Calculated properties

Q: What does PBEsol on r2SCAN geometries give for Ga_Ru in a-Ru50Zr50 (averaged over sites) (remark: not checked against measurements; a learned potential made the glass; sites were chosen for an easy hop of the host's atom)?
A: The migration energy for exchange with a neighbouring Ru vacancy is 1.14 eV.

Q: What does DFT-r2SCAN give for Sb_Ru in a-Ru50Ti50 (averaged over sites) (remark: not checked against measurements; a learned potential made the glass; some hops end in hardly any well; sites were chosen for an easy hop of the host's atom)?
A: The migration energy for exchange with a neighbouring Ru vacancy is 0.49 eV.